Calculated properties

Pd3Pt3Ti2 (P63/mmc, hexagonal) / DFT-r2SCAN / ρ(300 K) for 8 nm × 8 nm wire from r2SCAN 138.9 μΩ-cm
Sc2ZrN3 (C2/m) / DFT-r2SCAN / ρ(300 K) for 8 nm × 8 nm wire from r2SCAN 28.3 μΩ-cm
N5Sc4Ta (C2/m, monoclinic) / DFT-r2SCAN / ρ(300 K) for 8 nm × 8 nm wire from r2SCAN 34.6 μΩ-cm
HoPt (Cmcm, orthorhombic) / DFT-r2SCAN / ρ(300 K) for 8 nm × 8 nm wire from r2SCAN 18.3 μΩ-cm
Heusler YAu2In (Fm-3m) / DFT-r2SCAN / ρ(300 K) for 8 nm × 8 nm wire from r2SCAN 32.9 μΩ-cm
Ta4Ga2C (C2/m) / DFT-r2SCAN / ρ(300 K) for 8 nm × 8 nm wire from r2SCAN 24.9 μΩ-cm
Pr12Ni6Ge (Im-3) / DFT-r2SCAN / ρ(300 K) for 8 nm × 8 nm wire from r2SCAN 277.4 μΩ-cm
ordered Ta0.5Nb0.5B (Amm2, orthorhombic) / DFT-r2SCAN / ρ(300 K) for 8 nm × 8 nm wire from r2SCAN 23.5 μΩ-cm